Calculations on the reaction H2* → 2 H* on Si-terminated PtSi(011) (axes b < a < c) precovered with 15.8 Si per nm² (1.58 nm² cell) with optB88-vdW//rev-vdW-DF2 (remark: the same calculation in rev-vdW-DF2 missed its lab check on clean surfaces' barriers; the search may have missed a lower arrangement of the layer; the clean surface was searched harder than the layer) yield a TS energy shift, covered minus clean surface, gas-referenced of 0.17 eV.

Calculations on interstitial Pt in HfZrO4 (space group Cmmm) with DD-RSH-CAM (remark: a further charge may be stable; a lower state may be missing; this method missed its lab check) yield a highest stable charge q of 4 e.

Calculations on the reaction Al(CH3CH(CH2)CH3)(iPr-amd)* → Al(iPr-amd)* + CH3CH(CH2)CH3* on Al/Cu-terminated θ-CuAl2(101) (iPr-amd: N,N'-diisopropylacetamidinate) with RPBE//rev-vdW-DF2 yield a forward activation barrier from the adsorbed reactant of 0.40 eV.

With r2SCAN ΔSCF on r2SCAN+rVV10 geometries, we obtain for a Cl atom (bonded to Hf) of intact adsorbed HfCl4 on bare Pt(111) (coverage 0.94 per nm²) (remark: not checked against measurements) a Cl 2p3/2 BE shift, initial-state part (adsorbate-free surface WF added, reference: Cl bonded to Hf in gas-phase HfCl4) of -0.42 eV.

Calculations on the gas-phase reaction MoO2(acac)2 + cyclo[NHSiH2NHSiH2] → MoO2(cyclo[NSiH2NHSiH2])(acac) + Hacac (second reactant: a molecular model of a silazane ring of two Si; surface modeled: silicon nitride; Hacac: acetylacetone (enol), acac: acetylacetonate) with r2SCAN-D4//ωB97X-D3(BJ) (remark: not checked against measurements; a structure keeps a stray imaginary mode) yield a ΔH of reaction at 298 K of 39.7 kJ/mol.

With optB88-vdW//rev-vdW-DF2, we obtain for the reaction Rh(EtCp)(chd)* → Rh(chd)* + (EtCp)* on Rh(111) precovered with 5.7 NH per nm² (1.57 nm² cell, chd: 1,3-cyclohexadiene) (remark: the same calculation in rev-vdW-DF2 missed its lab check on clean surfaces' barriers; DFT didn't follow the whole path) a forward activation barrier from the adsorbed reactant of 1.86 eV and an energy of the activated complex relative to the reactant in the gas phase of 0.64 eV.

Calculations on a C atom (in C2H6Al; bonded to 3 H and Al) of the adsorbed product of the step AlMe3 → AlMe2* + Me* on bare Pd(111) surface (coverage 0.95 per nm²) with r2SCAN ΔSCF on r2SCAN+rVV10 geometries (remark: its lab check passed, but had no case like this; the product may have lower forms) yield a binding energy of the C 1s photoemission line (zero at the Fermi level, calibrated using one measured line) of 283.27 eV.

With GGA-PBEsol, we obtain for the band of the Si-H stretch of SiH3 bonded to O (the highest in wavenumber of 3 such; one mode per cell) at the reacting site before the step O-SiH3* + H2O → O-SiH2(OH)* + H2 (earlier: SiH3(NiPr2) binds at O-H and loses NiPr2 as HNiPr2) on amorphous InGaZnO4 with 6.9 OH per nm² (1.2 nm² cell) (remark: not checked against measurements; one small patch, and a learned potential made the glass) an infrared intensity per cell for polarization perpendicular to the surface of 43 km/mol.